First-principles data

Compound	Space group	Theory	Result
triclinic NiMo$_{3}$S$_{4}$	P$\bar{1}$	r²SCAN	3d-projected local density of states at the Fermi level per eV per nickel atom 0.67; 4d-projected local density of states at the Fermi level per eV per molybdenum atom 0.45; 3p-projected local density of states at the Fermi level per eV per sulfur atom 0.16
orthorhombic MgNi$_{2}$Si	Pnma	r²SCAN	3d-projected local density of states at the Fermi level per eV per nickel atom 0.38; 3p-projected local density of states at the Fermi level per eV per silicon atom 0.33
hexagonal GdPdCd	P$\bar{6}$2m	r²SCAN	5d-projected local density of states at the Fermi level per eV per gadolinium atom 0.94; 4f-projected local density of states at the Fermi level per eV per gadolinium atom 0.049; 4d-projected local density of states at the Fermi level per eV per palladium atom 0.12; 4d-projected local density of states at the Fermi level per eV per cadmium atom 0.009
K2USe3	C2/m	r²SCAN+rVV10	6d-projected local density of states at the Fermi level per eV per uranium atom 0.046; 5f-projected local density of states at the Fermi level per eV per uranium atom 0.78; 4p-projected local density of states at the Fermi level per eV per selenium atom 0.037
SrCuGe	Imm2	r²SCAN	4d-projected local density of states at the Fermi level per eV per strontium atom 0.26; 3d-projected local density of states at the Fermi level per eV per copper atom 0.080; 4s-projected local density of states at the Fermi level per eV per germanium atom 0.034; 4p-projected local density of states at the Fermi level per eV per germanium atom 0.45
La8MgCu2	C2/m	r²SCAN	5d-projected local density of states at the Fermi level per eV per lanthanum atom 0.98; 4f-projected local density of states at the Fermi level per eV per lanthanum atom 0.11; 3d-projected local density of states at the Fermi level per eV per copper atom 0.10
rhombohedral Zr$_{2}$CN	R$\bar{3}$m	r²SCAN	4d-projected local density of states at the Fermi level per eV per zirconium atom 0.36; 2p-projected local density of states at the Fermi level per eV per carbon atom 0.11; 2p-projected local density of states at the Fermi level per eV per nitrogen atom 0.12
Y3Te4	Pbam	r²SCAN+rVV10	4d-projected local density of states at the Fermi level per eV per yttrium atom 0.52; 5s-projected local density of states at the Fermi level per eV per tellurium atom 0.002; 5p-projected local density of states at the Fermi level per eV per tellurium atom 0.041
hexagonal Zr$_{10}$In$_{3}$Sb$_{3}$	P$\bar{6}$2m	r²SCAN	4d-projected local density of states at the Fermi level per eV per zirconium atom 0.67; 5s-projected local density of states at the Fermi level per eV per indium atom 0.005; 5p-projected local density of states at the Fermi level per eV per indium atom 0.094; 5s-projected local density of states at the Fermi level per eV per antimony atom 0.005; 5p-projected local density of states at the Fermi level per eV per antimony atom 0.062
cubic BaPdIn	P2$_{1}$3	r²SCAN	5d-projected local density of states at the Fermi level per eV per barium atom 0.53; 4d-projected local density of states at the Fermi level per eV per palladium atom 0.17; 5s-projected local density of states at the Fermi level per eV per indium atom 0.059; 5p-projected local density of states at the Fermi level per eV per indium atom 0.77
orthorhombic CaScPt$_{2}$Ga$_{4}$	Amm2	r²SCAN	3d-projected local density of states at the Fermi level per eV per calcium atom 0.34; 3d-projected local density of states at the Fermi level per eV per scandium atom 0.87; 5d-projected local density of states at the Fermi level per eV per platinum atom 0.21; 4s-projected local density of states at the Fermi level per eV per gallium atom 0.040; 4p-projected local density of states at the Fermi level per eV per gallium atom 0.34
Zr3Au4Ge4	Pm	r²SCAN	4d-projected local density of states at the Fermi level per eV per zirconium atom 0.41; 5d-projected local density of states at the Fermi level per eV per gold atom 0.052; 4s-projected local density of states at the Fermi level per eV per germanium atom 0.008; 4p-projected local density of states at the Fermi level per eV per germanium atom 0.097
SrPt2In7	I4/mmm	r²SCAN	4d-projected local density of states at the Fermi level per eV per strontium atom 0.64; 5d-projected local density of states at the Fermi level per eV per platinum atom 0.23; 5s-projected local density of states at the Fermi level per eV per indium atom 0.065; 5p-projected local density of states at the Fermi level per eV per indium atom 0.43
Ba2Mg6ZnIn	R-3m	r²SCAN	5d-projected local density of states at the Fermi level per eV per barium atom 0.80; 3d-projected local density of states at the Fermi level per eV per zinc atom 0.004; 5s-projected local density of states at the Fermi level per eV per indium atom 0.016; 5p-projected local density of states at the Fermi level per eV per indium atom 0.37
orthorhombic La$_{3}$Ni$_{2}$Rh$_{2}$Ge$_{4}$	Immm	r²SCAN	5d-projected local density of states at the Fermi level per eV per lanthanum atom 0.72; 4f-projected local density of states at the Fermi level per eV per lanthanum atom 0.066; 4d-projected local density of states at the Fermi level per eV per rhodium atom 0.33; 3d-projected local density of states at the Fermi level per eV per nickel atom 0.51; 4s-projected local density of states at the Fermi level per eV per germanium atom 0.013; 4p-projected local density of states at the Fermi level per eV per germanium atom 0.37
monoclinic La$_{3}$PdC	C2/m	r²SCAN	5d-projected local density of states at the Fermi level per eV per lanthanum atom 1.01; 4f-projected local density of states at the Fermi level per eV per lanthanum atom 0.087; 4d-projected local density of states at the Fermi level per eV per palladium atom 0.17; 2p-projected local density of states at the Fermi level per eV per carbon atom 0.18
orthorhombic CrNi$_{2}$Rh	Pmm2	r²SCAN	3d-projected local density of states at the Fermi level per eV per chromium atom 0.68; 3d-projected local density of states at the Fermi level per eV per nickel atom 1.13; 4d-projected local density of states at the Fermi level per eV per rhodium atom 0.68
hexagonal YScPt$_{4}$In$_{2}$	P$\bar{6}$m2	r²SCAN	4d-projected local density of states at the Fermi level per eV per yttrium atom 0.59; 3d-projected local density of states at the Fermi level per eV per scandium atom 0.76; 5d-projected local density of states at the Fermi level per eV per platinum atom 0.23; 5s-projected local density of states at the Fermi level per eV per indium atom 0.046; 5p-projected local density of states at the Fermi level per eV per indium atom 0.71
orthorhombic YNi$_{4}$Sn	Cmmm	r²SCAN	4d-projected local density of states at the Fermi level per eV per yttrium atom 0.57; 3d-projected local density of states at the Fermi level per eV per nickel atom 0.79; 5s-projected local density of states at the Fermi level per eV per tin atom 0.055; 5p-projected local density of states at the Fermi level per eV per tin atom 0.43
orthorhombic ordered SrSn$_{1.5}$Ge$_{0.5}$	Imm2	r²SCAN	4d-projected local density of states at the Fermi level per eV per strontium atom 0.27; 5s-projected local density of states at the Fermi level per eV per tin atom 0.067; 5p-projected local density of states at the Fermi level per eV per tin atom 0.30; 4s-projected local density of states at the Fermi level per eV per germanium atom 0.089; 4p-projected local density of states at the Fermi level per eV per germanium atom 0.28
orthorhombic ordered YGe$_{0.75}$Si$_{0.25}$	Pmm2	r²SCAN	4d-projected local density of states at the Fermi level per eV per yttrium atom 0.66; 4s-projected local density of states at the Fermi level per eV per germanium atom 0.005; 4p-projected local density of states at the Fermi level per eV per germanium atom 0.17; 3p-projected local density of states at the Fermi level per eV per silicon atom 0.17
monoclinic Tb$_{2}$Al$_{3}$Si$_{2}$	C2/m	r²SCAN	5d-projected local density of states at the Fermi level per eV per terbium atom 0.44; 3p-projected local density of states at the Fermi level per eV per aluminum atom 0.16; 3p-projected local density of states at the Fermi level per eV per silicon atom 0.15
trigonal MnAlIrO$_{6}$	P$\bar{3}$1c	r²SCAN+U	3d-projected local density of states at the Fermi level per eV per manganese atom 0.39; 3p-projected local density of states at the Fermi level per eV per aluminum atom 0.006; 5d-projected local density of states at the Fermi level per eV per iridium atom 0.65; 2p-projected local density of states at the Fermi level per eV per oxygen atom 0.19
tetragonal BaMg$_{2}$Ga$_{2}$	I4/mmm	r²SCAN	5d-projected local density of states at the Fermi level per eV per barium atom 0.52; 4s-projected local density of states at the Fermi level per eV per gallium atom 0.035; 4p-projected local density of states at the Fermi level per eV per gallium atom 0.68